First-principles data

Formula, Space group, Case, Theory, Remark, E_b for Sn_Hf^{0} + N_i^{-3} ⇌ (Sn_Hf-N_i)^{-3} (positive = bound) [eV]
monoclinic HfO2, P21/c, Sn on Hf's site next to interstitial N, HSE06, N_i(-3) can rearrange into a lower defect; the host may rearrange around N_i(-3); N_i can rearrange into a lower defect, 0.17